formula  symmetry  system  theory  remark  result
BaCa₃O₄  Cmmm  -  MACE-MPA-0 (machine-learned potential)  -  VRH shear modulus G 55.22 GPa; E_Hill 137.1 GPa; Hill-averaged Poisson ratio 0.241; polycrystalline P-wave velocity 6.248 km/s; transverse wave speed cT in a polycrystalline solid 3.650 km/s; elastic-constant Debye temperature TD 477.3 K
Zr₂MnIr₂CuAl₂  Fmm2  -  PBEsol  -  cell volume per atom 14.9 Å3/atom
Pb3GeS2SeTe  I4mm  -  r2SCAN  -  cell volume per atom 28.6 Å3/atom
Cu₄Rh₂NiAl₇  C2/m  -  PET-OMat-S (machine-learned potential)  -  compression modulus 141 GPa
YPd₅Se  P4/mmm  -  revTPSS  -  589 nm reflectivity 53.97 %; n(193 nm) 1.363; extinction coefficient at 193 nm 1.649
C₂Cl₄N₃P  Cmcm  -  HSE06+D3  -  lattice constant a 7.291 Å; b 12.87 Å; unit-cell parameter c 8.765 Å; mass density 1.929 g/cm3; mean nearest-neighbour distance 1.553 Å; minimum first-shell distance around P 1.608 Å
La₂Cu₄P₃  I4̄m2  using the La₂Pd₄P₃ cell parameters  r2SCAN  -  near-Fermi-level density of states (DOS, window half-width ≈ 0.2 eV) 0.471 states/eV per atom
Ta₆GaAl  P6̄m2  -  r2SCAN  -  E_f -0.03 eV per atom
HfSnSe₂Te₂  P3m1  at 1.5 GPa  r2SCAN+rVV10  -  cell volume per atom 27.6 Å3/atom
SrHOI  P6₃mc  -  PBEsol+D3  -  electron effective mass m* 0.33 m₀
BiO2  C2/c  -3% biaxial strain in the (100) plane  PBEsol  -  electron effective mass m* 0.59 m₀
AgRu₂Al₃In  Amm2  -  r2SCAN  -  near-Fermi-level density of states (DOS, window half-width ≈ 0.4 eV) 0.368 states/eV per atom
MoMn₃B₄  Pm  -  PBEsol+DMFT  -  largest screened d-shell local moment in the paramagnetic phase 1.595 μ_B; max. instantaneous d moment 2.398 μ_B
Ba₂SnSe₂S₂  P2₁/m  -  evGW0@PBEsol  -  calculated min. direct gap 3.191 eV
MnPt₂Co₃  C2/m  uniaxially strained by +1.5% along [010]  HSE06  doubtful: the cell isn't fully relaxed  cell volume per atom 14.0 Å3/atom
CuCd₂GaSe₄  Pmn2₁  -  evGW@r2SCAN  doubtful  extinction coefficient at 589 nm 0.238